At the DFT-LDA level, a (11-20) surface slab of CuY2As2 (about 8 Å thick (on the ordered crystal's own axes), with Li for the outermost Cu) shows a D(E) averaged from about 0.2 eV below to about 0.2 eV above EF of 0.488 states/eV per atom.
At the HSE06 hybrid DFT level, a (10-10)-oriented surface of RuB (ruthenium monoboride) (P63/mmc) (4.9 Å film) shows a D(E) averaged from about 0.2 eV below to about 0.2 eV above EF of 0.381 states/eV per atom.